First-principles data

gas-phase dissociative electron attachment e⁻ + Si(OMe)3(O2CH) → Si(OMe)2(O2CH)⁻ (rearranged) + OCH3; r2SCAN-D4//ωB97X-D3(BJ) (remark: not checked against measurements); reaction threshold energy from thermochemistry at 0 K: 3.11 eV
electron-impact ion-pair formation from gas-phase CH₃F giving CH₃⁺ and F⁻; r2SCAN-D4//ωB97X-D3(BJ) (remark: not checked against measurements); reaction threshold energy from thermochemistry at 0 K: 11.39 eV
the gas-phase dissociative ionization e⁻ + TiCl3(StBu) → TiCl2(StBu)⁺ + Cl + 2 e⁻; r2SCAN-D4//ωB97X-D3(BJ) (remark: not checked against measurements); reaction threshold energy from thermochemistry at 0 K: 11.43 eV
gas-phase dissociative ionization e⁻ + Ge(OH)(OiPr) → Ge(OiPr)⁺ + OH + 2 e⁻; ωB97M-V//ωB97X-D3(BJ) (remark: not checked against measurements); reaction threshold energy from thermochemistry at 0 K: 10.73 eV
dissociative electron capture by gaseous RhH(CO) to give Rh(CO) + H⁻; ωB97M-V//ωB97X-D3(BJ) (remark: not checked against measurements); reaction threshold energy from thermochemistry at 0 K: 1.88 eV
gas-phase ion-pair formation e⁻ + C5Me5 → C10H14⁺ (SMILES C=C1C(C)=C(C)C(C)=C1C) + H⁻ + e⁻, parent molecule: pentamethylcyclopentadienyl radical; CCSD(T)//ωB97X-D3(BJ) (remark: not checked against measurements); reaction threshold energy from thermochemistry at 0 K: 8.66 eV
gas-phase dissociative ionization e⁻ + MoCp(CO)(NO) → Mo(CO)(NO) + Cp⁺ + 2 e⁻; ωB97M-V//ωB97X-D3(BJ) (remark: not checked against measurements; the double hybrid and the other functionals disagree; a ground state's spin is unsure); reaction threshold energy from thermochemistry at 0 K: 12.89 eV
gas-phase ion-pair formation e⁻ + PPhCl2 → PCl2⁻ + Ph⁺ + e⁻; ωB97M-V//ωB97X-D3(BJ) (remark: not checked against measurements); reaction threshold energy from thermochemistry at 0 K: 9.91 eV
the gas-phase dissociative ionization e⁻ + Y(SH)3 → Y(SH)2 + SH⁺ + 2 e⁻; B2GP-PLYP-D3(BJ)//ωB97X-D3(BJ) (remark: not checked against measurements); reaction threshold energy from thermochemistry at 0 K: 14.32 eV
gas-phase reaction e + RuCl₃(OH) → OH⁺ + RuCl₃ + 2e; B2GP-PLYP-D3(BJ)//ωB97X-D3(BJ) (remark: not checked against measurements); reaction threshold energy from thermochemistry at 0 K: 15.70 eV
dissociative electron attachment to gas-phase P(OH) giving OH⁻ and P; PBE0-D3(BJ)//ωB97X-D3(BJ) (remark: not checked against measurements); reaction threshold energy from thermochemistry at 0 K: 2.18 eV
gas-phase formation of the bare Bi⁺ ion via e⁻ + Bi(NH₂) → Bi⁺ + NH₂ + 2e⁻; ωB97M-V//ωB97X-D3(BJ) (remark: not checked against measurements; an atom's spin-orbit lowering may be too small); reaction threshold energy from thermochemistry at 0 K: 9.29 eV
dissociative electron capture by gaseous ZrOCl₂ to give ZrOCl + Cl⁻; CCSD(T)//ωB97X-D3(BJ) (remark: not checked against measurements); reaction threshold energy from thermochemistry at 0 K: 1.55 eV
gas-phase dissociative ionization e⁻ + InH2(OEt) → InH(OEt) + H⁺ + 2 e⁻; ωB97M-V//ωB97X-D3(BJ) (remark: not checked against measurements); reaction threshold energy from thermochemistry at 0 K: 16.43 eV
the gas-phase dissociative ionization e⁻ + GaH3(PH3) → GaH2(PH3)⁺ + H + 2 e⁻; CCSD(T)//ωB97X-D3(BJ) (remark: not checked against measurements); reaction threshold energy from thermochemistry at 0 K: 9.37 eV
the gas-phase dissociative ionization e⁻ + SiH2ClI → SiHClI⁺ + H + 2 e⁻; B2GP-PLYP-D3(BJ)//ωB97X-D3(BJ) (remark: not checked against measurements); reaction threshold energy from thermochemistry at 0 K: 11.20 eV
the gas-phase dissociative ionization e⁻ + Mg(NH2)(NEt2) → Mg(NEt2) + NH2⁺ + 2 e⁻; r2SCAN-D4//ωB97X-D3(BJ) (remark: not checked against measurements); reaction threshold energy from thermochemistry at 0 K: 14.46 eV
gas-phase dissociative ionization e⁻ + Si(tBu)Cl3 → Si(tBu)Cl2⁺ + Cl + 2 e⁻; r2SCAN-D4//ωB97X-D3(BJ) (remark: not checked against measurements); reaction threshold energy from thermochemistry at 0 K: 11.76 eV
gas-phase ion-pair formation e⁻ + GaMe2(NMe2) → GaMe(NMe2)⁺ + CH3⁻ + e⁻; r2SCAN-D4//ωB97X-D3(BJ) (remark: not checked against measurements); reaction threshold energy from thermochemistry at 0 K: 9.35 eV
gas-phase dissociative ionization e⁻ + AlMeF2 → AlF2 + CH3⁺ + 2 e⁻; CCSD(T)//ωB97X-D3(BJ) (remark: not checked against measurements); reaction threshold energy from thermochemistry at 0 K: 13.43 eV
gas-phase dissociative ionization e⁻ + SiF(NMe2) → Si(NMe2) + F⁺ + 2 e⁻; B2GP-PLYP-D3(BJ)//ωB97X-D3(BJ) (remark: not checked against measurements); reaction threshold energy from thermochemistry at 0 K: 23.64 eV
GaCl + F⁺ + 2e⁻ channel in the electron ionization of gas-phase GaFCl; ωB97M-V//ωB97X-D3(BJ) (remark: not checked against measurements); reaction threshold energy from thermochemistry at 0 K: 20.44 eV
gas-phase dissociative ionization e⁻ + MoCp(allyl) → MoCp⁺ + allyl + 2 e⁻; r2SCAN-D4//ωB97X-D3(BJ) (remark: not checked against measurements; a ground state's spin is unsure); reaction threshold energy from thermochemistry at 0 K: 9.36 eV
the gas-phase ion-pair formation e⁻ + CoMe(CO)4 → CoMe(CO)3⁻ + CO⁺ + e⁻; r2SCAN-D4//ωB97X-D3(BJ) (remark: not checked against measurements; the double hybrid and the other functionals disagree); reaction threshold energy from thermochemistry at 0 K: 13.56 eV
gas-phase dissociative ionization e⁻ + PH(NMe2) → PH⁺ + NMe2 + 2 e⁻; ωB97M-V//ωB97X-D3(BJ) (remark: not checked against measurements); reaction threshold energy from thermochemistry at 0 K: 12.95 eV
the gas-phase ion-pair formation e⁻ + SiH2(NH2) → SiH2⁺ + NH2⁻ + e⁻; B2GP-PLYP-D3(BJ)//ωB97X-D3(BJ) (remark: not checked against measurements); reaction threshold energy from thermochemistry at 0 K: 11.75 eV
C₆F₅⁺ + CF₃ + 2e⁻ channel in electron ionization of gas-phase C₇F₈, parent molecule: octafluorotoluene; B2GP-PLYP-D3(BJ)//ωB97X-D3(BJ) (remark: this method's mean absolute error is over its lab check's limit; a ground state's spin is unsure); reaction threshold energy from thermochemistry at 0 K: 14.27 eV
dissociative electron capture by gaseous CClBr to give CBr + Cl⁻; PBE0-D3(BJ)//ωB97X-D3(BJ) (remark: not checked against measurements); reaction threshold energy from thermochemistry at 0 K: -0.09 eV
dissociative electron capture by gaseous TeOF₂ to give TeF₂ + O⁻; CCSD(T)//ωB97X-D3(BJ) (remark: not checked against measurements); reaction threshold energy from thermochemistry at 0 K: 3.05 eV
gas-phase dissociative electron attachment e⁻ + MeNHNH2 → NHMe + NH2⁻, parent molecule: methylhydrazine; PBE0-D3(BJ)//ωB97X-D3(BJ) (remark: not checked against measurements); reaction threshold energy from thermochemistry at 0 K: 2.08 eV
dissociative attachment process e + MnCl(CO) → Cl + Mn(CO)⁻ in the gas phase; B2GP-PLYP-D3(BJ)//ωB97X-D3(BJ) (remark: not checked against measurements; spin-contaminated); reaction threshold energy from thermochemistry at 0 K: 3.69 eV
the gas-phase ion-pair formation e⁻ + InMe(OH) → In(OH)⁺ + CH3⁻ + e⁻; ωB97M-V//ωB97X-D3(BJ) (remark: not checked against measurements); reaction threshold energy from thermochemistry at 0 K: 9.71 eV